First-principles data

## GeSi2 [C2/m, #12]
PBE results
heat of formation: 0.02 eV per atom

## ordered Ba0.75Sr0.25ZrO3 [Im-3m, #229]
r2SCAN results
remark: doubtful: it includes the strain energy of another functional's geometry
BaZrO3–SrZrO3 mixing energy (Pm-3m endmembers as reference): 1.143 meV per atom

## ZnGeN2 [R3m], (11-20) surface, 9.6 Å film
PBEsol results
E_vac − E_VBM: 5.36 eV

## Mg2Pb, (110) film, approx. thickness 10 Å, Si instead of the outermost Pb
r2SCAN results
EA: 3.33 eV

## Sb2STe2 [P3m1, #156], neutral vacant tellurium site (Va_Te) (site 2 of 6), 45-site supercell
r2SCAN results
calculated occupied-unoccupied gap: 0.000 eV

## ordered GaP0.5Sb0.5 [Pm, #6]
r2SCAN results
heat of formation: -0.32 eV per atom

## alpha-SnO [P4/nmm, #129], sheet, thickness of 2 layers
vdW-DF-cx results
EA: 3.38 eV
lab value: SnO (P4/nmm): electron affinity = 3.8 eV (printed film about 4 nm thick, UPS)

## 6H-ZnS, (10-10) facet, 11.1-Å-thick slab
PBE results
EA: 4.20 eV
lab value: ZnS (cubic, F-43m): electron affinity = 3.9 eV (298 K)